* amorphous InGaZnO4 of low density (5.53 g/cm³), Ga atom (neighbours O at 1.76, 1.88, 1.88 and 1.90 Å; nearest metal Ga at 2.97 Å), defect-free, quenched sample 5: HSE06 ΔSCF on r²SCAN geometries (remark: not checked against measurements; a learned potential made the glass) ΔBE(Ga 2p) relative to the Ga mean in the defect-free film -0.17 eV